Within DFT (PBEsol), orthorhombic Ta₆AgAu₃ (Amm2) (remark: without LO-TO splitting) is found to have a maximum zone-center phonon frequency (no LO-TO splitting) of 183 cm-1.

Within PBEsol+D3(BJ), rhombohedral InAlO₃ (R3m) is found to have a VRH shear modulus G of 87.12 GPa, an E_Hill of 227.3 GPa, a c11 of 295.4 GPa, a c12 of 156.1 GPa and a c13 of 127.3 GPa.

Within r2SCAN meta-GGA, TaW3Mo2 (Cmm2) is found to have an electrical resistivity at 300 K of 6.4 μΩ·cm.

L12 Pd₃Sn was studied in PET-OMAD-S (machine-learned potential), where its Poisson's ratio (Voigt–Reuss–Hill average) equals 0.333, its v_L (polycrystal) equals 4.678 km s⁻¹, its aggregate shear-wave velocity V_S equals 2.340 km s⁻¹ and its Debye temperature from elastic constants equals 312.3 K.

Within HSEsol, trigonal Ga₅Sb₃N₆As₂ (P3m1) (on the lattice of Ga5Al3N6As2) is found to have a DOS within ~0.4 eV of E_F of 0.139 states/eV per atom.

Within MS-PBEl, Hf3Ir2Cu (P4/mmm) is found to have a formation energy of -0.68 eV per atom.

rhombohedral graphite (C) (R-3m) (+3.38% shear strain between [1-100] and [11-20]) was studied in rVV10, where its strain energy equals 13.70 meV/atom and its τ equals 14.55 GPa.

Within r2SCAN meta-GGA, C11b Ti₂Pd (+0.75% biaxial strain in the (110) plane) is found to have a DOS within ~0.2 eV of E_F of 0.595 states/eV per atom, a Fermi velocity averaged over the Fermi surface of 4.383 10⁵ m/s, a strain energy of 1.265 meV/atom and a mean biaxial stress (tension positive) of 1.661 GPa.

monoclinic SrAu₂AgZn₂ (C2/m) was studied in PET-OMat-S (machine-learned potential), where its mean atomic volume equals 21.3 Å³/atom.

As measured, unstrained MgGeO3 (phase not stated) has a refractive index of 1.755 (at 589 nm, middle principal value). Within r²SCAN+D3(BJ)-ATM, post-perovskite MgGeO₃ (Cmcm) (+2.25% uniaxial strain along [010]) is found to have a lowest optical phonon frequency at Γ (imaginary shown as negative) of 123.4 cm-1, a ⟨ε_∞⟩ of 3.647 and a polarization-averaged long-wavelength refractive index of 1.910.

Within r2SCAN meta-GGA, monoclinic BeCdGeS₂O₂ (C2) is found to have an orientationally averaged effective hole mass (harmonic average) of 0.736 m0, a maximum phonon frequency at Γ (simulation cell) of 808.8 cm-1 and a mixing energy relative to BeCdGeO₄ and BeCdGeS₄ in the I4̄ structure of 39.09 meV/atom.

Within DFT (PBEsol), tetragonal RbLiMgS₂ (I4̄m2) is found to have an electron effective mass m* of 0.28 m0.